First-principles data

Within LDA, a (100) thin film of HfZrMo (thickness ≈ 8 Å, Ti substituted for the outermost Zr) is found to have a work function φ of 3.13 eV. Within HSE06, the (100) surface of Ti<sub>5</sub>ZnGa<sub>2</sub> (I4/mmm) (film 6.0 angstroms in thickness) is found to have a work function φ of 3.99 eV. The (311) surface of Sc3Ga (Pm-3m) (7.8 Å film) was studied in HSE12s, where its work function φ equals 3.36 eV. The (11-20) surface of MgLaPdAg (R3m) (film 7.0 angstroms in thickness) was studied in r2SCAN, where its work function φ equals 3.44 eV.